First-principles data

r2SCAN+rVV10 with HSE06 band edges run on bilayer with SnSe2 on top of SiH (remark: unreliable, as it has next to no gap) finished: conduction band discontinuity ΔEc (positive if higher in SnSe2) = -2.34 eV
r2SCAN+rVV10 with HSE06 band edges run on BeTe(110) (F-43m)/Ga2AsP(100) (P-4m2) [zincblende (110)] finished: valence band discontinuity ΔEv (positive if higher in BeTe) = -0.0641 eV, conduction band discontinuity ΔEc (positive if higher in BeTe) = 0.560 eV
r2SCAN+rVV10 run on SrTiO3(110) (Pm-3m)/GaAs(110) (F-43m) stack finished: W_sep = 1.21 J/m², smallest cross-interface atomic separation = 1.96 Å, interfacial dipole shift = -1.42 eV
HSE06 with r2SCAN's spin-orbit shift run on bilayer with HfS2 on top of PtTe2 (remark: unreliable, as it has next to no gap) finished: calculated bandgap of PtTe2 = 0.646 eV, calculated bandgap of HfS2 = 2.01 eV
r2SCAN+rVV10 run on Ar(111) (Fm-3m)/Mg2Sn(111) (Fm-3m) stack finished: W_sep = 0.123 J/m², smallest cross-interface atomic separation = 3.35 Å, interfacial dipole shift = -0.268 eV
r2SCAN+rVV10 run on NaCl(100) (Fm-3m)/ZnP2(001) (P43212) stack finished: W_sep = 0.244 J/m², smallest cross-interface atomic separation = 2.74 Å, interfacial dipole shift = -0.932 eV
r2SCAN+rVV10 run on Nb3N2 (niobium nitride) in No. 182 finished: V/N = 12 A^3/atom
r2SCAN+rVV10 run on Pnma SrHfO3(010) on P63/mmc CuAlO2(10-10) finished: W_sep = 1.08 J/m², smallest cross-interface atomic separation = 1.92 Å, interfacial dipole shift = -0.656 eV
r2SCAN+rVV10 run on HfB2(10-11) (P6/mmm)/GaP(110) (F-43m) stack (remark: this method failed a lab check: work of separation) finished: W_sep = 1.91 J/m²
r2SCAN+rVV10 with HSE06 band edges run on Sr3P2O8(0001) (R-3m)/Ba3P2O8(0001) (R-3m) finished: valence band discontinuity ΔEv (positive if higher in Sr3P2O8) = -0.00121 eV, conduction band discontinuity ΔEc (positive if higher in Sr3P2O8) = 0.475 eV
r2SCAN+rVV10 run on P6/mmm TiB2(0001) on P63/mmc Ti2AlC(0001) finished: W_sep = 8.86 J/m², smallest cross-interface atomic separation = 2.39 Å, contact potential difference Φ(TiB2) − Φ(Ti2AlC) = 1.39 eV
r2SCAN+rVV10 run on WSe2(0001) (P63/mmc)/CdSe(0001)A (P63mc) stack finished: W_sep = 0.193 J/m², smallest cross-interface atomic separation = 3.22 Å, interfacial dipole shift = -0.0149 eV
r2SCAN+rVV10 run on NaF(100) (Fm-3m)/CdSe(100) (F-43m) stack, coincidence cell 2 finished: W_sep = 0.376 J/m², smallest cross-interface atomic separation = 2.36 Å, interfacial dipole shift = -1.20 eV
r2SCAN+rVV10 run on MgCl2(0001) (P-3m1)/BaHI(001) (P4/nmm) stack finished: W_sep = 0.141 J/m², smallest cross-interface atomic separation = 3.61 Å, interfacial dipole shift = -0.257 eV
r2SCAN+rVV10 with HSE06 band edges run on CdS(10-10) (P63mc)/LiF(100) (Fm-3m) finished: valence band discontinuity ΔEv (positive if higher in CdS) = 3.68 eV, conduction band discontinuity ΔEc (positive if higher in CdS) = -5.98 eV
r2SCAN+rVV10 with HSE06 band edges run on Ni3B(011) (Pnma)/ZnS(110) (F-43m) interface (remark: this method failed a lab check: a barrier's change between two metals on one substrate) finished: n-type barrier height = 1.55 eV, p-type barrier height = 1.86 eV